Computed values

| compound | space group | case | theory | remark | result |
|---|---|---|---|---|---|
| amorphous In-Ga-Zn-O (In:Ga:Zn = 10:1:1) | - | O atom (bonded to 2 In and 1 Zn; 2.63 Å from the defect) at interstitial H (charge +1; as a hydroxyl; nearest metals In at 2.7 Å, In at 2.7 Å, In at 2.9 Å, Zn at 3.1 Å and In at 3.1 Å) | r²SCAN | such values missed their lab check; a learned potential made the glass | nuclear quadrupole coupling constant C_Q of ¹⁷O 3.87 MHz; EFG tensor asymmetry 0.07 |
| wurtzite BeO | P63mc | Gd on Be's site | HSE | the host's gap may be too narrow; this method missed its lab check; 4f levels left out | transition level ε(−/0) measured from the VBM 8.16 eV; transition level ε(−/0) measured down from the CBM 1.41 eV; transition level ε(2−/−) measured from the VBM 8.50 eV; transition level ε(2−/−) measured down from the CBM 1.07 eV; transition level ε(3−/2−) measured from the VBM 8.78 eV; transition level ε(3−/2−) measured down from the CBM 0.78 eV |
| Si0.5Ge0.5(100)-(2×1), with one H on each dimer atom | - | etch step (*Ge)GeH3 + *Ge-H → *Ge + *Ge + GeH4(g) (GeH4 leaving, with a neighbour's H; once the site has reacted with 2 H2), 1.22 nm² cell | r2SCAN+rVV10 | one random arrangement of the alloy | transition-state shift in the cell's outward dipole moment, referenced to the surface before the step 0.03 e Å; charge q on the reacting H at the TS geometry by Hirshfeld partitioning -0.07 e |
| elementary step Mo(NH3)(PF3)2* → Mo(NH3)(PF3)* + PF3* on the Mo/N termination of β-Mo2N(001) | - | - | optB88-vdW//rev-vdW-DF2 | this method puts whole depositions too far uphill | ΔE_rxn (species adsorbed separately) 0.58 eV |
| Ru3 supported on trimethylsilylated α-cristobalite SiO2(101) with OSiMe3 and OH surface densities of 2.4 and 2.4 nm⁻², respectively | - | unreacted with the surface | r2SCAN+rVV10 | this method missed its lab check; may include a change of the surface itself; an atom lies within the surface; rests on an intact structure that is metastable against reacting with the surface; the flat form isn't level | ΔE(upright or heaped − flat-lying) -0.02 eV |
| CuCl adsorbed on Al-terminated θ-CuAl2(001) precovered with 6.2 C2H5 per nm² | - | 1.46 nm² cell | r2SCAN+rVV10//rev-vdW-DF2 | the same calculation in rev-vdW-DF2 missed its lab check on clean surfaces; the surface itself rearranges; the layer has a lower arrangement that the search missed | E_ads (negative if bound) -3.01 eV |
| AlTi2C | P63/mmc | MAX-phase structure, in shear on (10-10) along [-12-10], other stresses relaxed | r²SCAN | this method missed its lab check | ideal shear strength (ISS) taken as the first peak in true stress 19.8 GPa; ideal-strength-to-shear-modulus ratio 0.153 |
| single Ag adatom at a type-A step edge (square microfacet) of Au(111) | - | - | RPBE | the same calculation in r2SCAN+rVV10 missed its lab check on barriers | Ea for hopping on the upper terrace 0.088 eV; hop barrier for an adatom attached at the step's foot, moving along the step 0.312 eV; activation energy for hopping down over the step edge, starting at the upper edge 0.232 eV; step-edge (Ehrlich–Schwoebel) barrier for interlayer hopping, descent saddle minus terrace saddle 0.073 eV; descent saddle-point energy for the exchange mechanism, relative to the upper-edge adsorption site 0.259 eV; step-edge (Ehrlich–Schwoebel) barrier for interlayer exchange, descent saddle minus terrace saddle 0.100 eV |
| magnesium monoxide | Fm-3m | vacancy–Ti complex (VO–TiMg), in its lowest form at each charge | r²SCAN | the supercell may bias an open shell's anisotropy; not checked against measurements | (dE_f/dε_∥)_min over orientations, (001) biaxial strain, tension positive, q = -1, EF = E_VBM -178 meV/%; upper bound over defect orientations of the formation energy change per unit tensile biaxial strain in the (001) plane, charge -1, Fermi level at VBM -89 meV/%; dE_f/dε for uniaxial stress ∥ [110] (ε > 0 in tension, q = -1, EF = E_VBM, min. over orientations) -85 meV/%; maximum strain derivative of the defect formation energy over orientations, uniaxial tension along [110], charge state -1, Fermi level at the VBM -42 meV/% |
| vacancy-compensated Mg-doped Hf0.75Zr0.25O2 in the antipolar Pbca structure, 3.12% Mg on cation sites, 1.56% V_O on O sites | - | stress-free, one quasi-random Hf23Zr8MgO63 cell | GGA-PBEsol | not checked against measurements | shortest edge length of the pseudo-cubic unit cell 4.997 Å; middle pseudocubic lattice parameter 5.064 Å; max(apc, bpc, cpc) 5.219 Å |
| ordered Ga0.75Al0.25P | P-43m | W interstitial (W_i), an ordered alloy | HSE | a lower state may be missing; spin-orbit coupling matters here, and is left out; less sure for a partly filled d or f shell; this method missed its lab check | transition level ε(+/2+) measured from the VBM 0.59 eV; transition level ε(+/2+) measured down from the CBM 1.70 eV; transition level ε(0/+) measured from the VBM 1.16 eV; transition level ε(0/+) measured down from the CBM 1.12 eV |
| silicon carbodiimide nitride | Aea2 | Co interstitial (Co_i) | G0W0@r2SCAN + r2SCAN relaxation energies | a lower state may be missing; less sure for a partly filled d or f shell; an unsure finite-size correction; the carriers may be the host's own; a charge may not be stable; the host's gap may be too narrow; not converged with the cell's size; not checked against measurements | transition level ε(3−/2−) measured from the VBM 6.00 eV |